First-principles data

At the HSE06 hybrid DFT level, Gd3ZrO5N (Cmc21) shows a theoretical band gap E$_{g}$ of 4.47 eV.

At the r²SCAN+rVV10 level, HgSe$_{3}$ (C2) shows an average volume per atom of 26.4 Å3/atom.

According to r2SCAN meta-GGA, Tl3Hf4Zr2N4 (P-6m2) has a magnetic moment per atom of 0.00 μB per atom.

At the HSE06 hybrid DFT level, Heusler MgNi$_{2}$Sn shows a magnetic moment per atom of 0.00 μB per atom.